Calculated properties

Crystal, Case, Theory, Remark, "Fermi level, counted upwards from the conduction band minimum, at which the ion takes two electrons and parts into a neutral O vacancy and a distant ion (charge +1) [eV]"
F on O's site in amorphous In-Ga-Zn oxide (In:Ga:Zn = 1:1:4), "at an O site originally bonded to Ga at 1.84 Å, Ga at 1.88 Å, Zn at 2.02 Å, Zn at 2.25 Å", HISS, a learned potential made the glass; not checked against measurements; one site in one model; includes a lasting rearrangement of the glass, 0.42